1. a-HfO2 with an OH site density of 6.7 sites/nm², reaction C8H18O3P* + H2O → OctPO3H2 + OH* at a full inhibitor layer of octylphosphonic acid (bound by OctPO3H2 + OH* → PC8H17O3* + H* + H2O; 5.0 per nm²), 1.19 nm² cell: ωB97M-V//r2SCAN+rVV10 (remark: r2SCAN+rVV10 missed its lab check on layers' densities and losses; one patch of a glass that a learned potential made; other bonds change too) reaction energy (from the separated reactants to the adsorbed products) 0.50 eV, reaction energy (from the separated reactants to the separated products) 1.83 eV, desorption energy of the gaseous product 1.33 eV